Simulation summary

brookite TiO2:Sn (3 Sn_Ti in 8 f.u.) (one special quasirandom structure, stress-free) was studied in LDA (remark: the same calculation in r2SCAN+rVV10 missed its lab check; these methods wrongly put other TiO2 phases below rutile; the brookite cell's phonons weren't tested), where its ΔE_tot w.r.t. the rutile-type phase equals 37.1 meV per formula unit.
Within HSE06 on r²SCAN+rVV10 geometries, α-PbO2-type TiO2 with 1 Mg for Ti and 2 Ta for Ti in 16 formula units (lowest arrangement found, stress-free) (remark: the same calculation in r2SCAN+rVV10 missed its lab check; the rutile cell can't hold a distortion that may lower it; these methods wrongly put other TiO2 phases below rutile; the α-PbO2-type cell's phonons weren't tested) is found to have a ΔE_tot w.r.t. the rutile-type phase of -7.6 meV per formula unit.
TiO2 (α-PbO2 prototype, 8 f.u.) with 2 In-for-Ti and 1 Mo-for-Ti substitutions (most stable arrangement identified, cell fully relaxed at 0 GPa) was studied in LDA (remark: the same calculation in r2SCAN+rVV10 missed its lab check; these methods wrongly put other TiO2 phases below rutile; the α-PbO2-type cell's phonons weren't tested), where its ΔE_tot w.r.t. the rutile-type phase equals -79.1 meV per formula unit.
Within HSE06 on r²SCAN+rVV10 geometries, α-PbO2-type TiO2 with 2 Pb for Ti and 2 O vacancies in 8 formula units (most stable arrangement identified, cell fully relaxed at 0 GPa) (remark: the same calculation in r2SCAN+rVV10 missed its lab check; the rutile cell is probably only metastable; the rutile cell is partly reconstructed; the α-PbO2-type cell is probably only metastable; the α-PbO2-type cell is partly reconstructed; these methods wrongly put other TiO2 phases below rutile; the α-PbO2-type cell's phonons weren't tested) is found to have a ΔE_tot w.r.t. the rutile-type phase of -70.6 meV per formula unit.
Within PBEsol, anatase TiO2 with 4 Al for Ti and 2 O vacancies in 12 formula units (one quasi-random cell, stress-free) (remark: the same calculation in r2SCAN+rVV10 missed its lab check; these methods wrongly put other TiO2 phases below rutile) is found to have a ΔE_tot w.r.t. the rutile-type phase of -120.9 meV per formula unit.
Within LDA, anatase TiO2 with 3 Ga_Ti + 1 Ga_i per 12 f.u. (most stable arrangement identified, cell fully relaxed at 0 GPa) (remark: the same calculation in r2SCAN+rVV10 missed its lab check; the rutile cell can't hold a distortion that may lower it; these methods wrongly put other TiO2 phases below rutile) is found to have a ΔE_tot w.r.t. the rutile-type phase of -12.2 meV per formula unit.
the α-PbO2 phase of TiO2 with 1 silicon in place of titanium per 8 formula units (cell relaxed at zero pressure) was studied in r²SCAN+rVV10 (remark: this method missed its lab check; these methods wrongly put other TiO2 phases below rutile; the α-PbO2-type cell's phonons weren't tested), where its ΔE_tot w.r.t. the rutile-type phase equals -27.9 meV per formula unit.
Within HSE06 on r²SCAN+rVV10 geometries, anatase TiO2 with 2 La for Ti and 2 interstitial H in 8 formula units (lowest arrangement found, stress-free) (remark: the same calculation in r2SCAN+rVV10 missed its lab check; the rutile cell is probably only metastable; the rutile cell is partly reconstructed; the anatase cell is partly reconstructed; these methods wrongly put other TiO2 phases below rutile) is found to have a ΔE_tot w.r.t. the rutile-type phase of -165.0 meV per formula unit.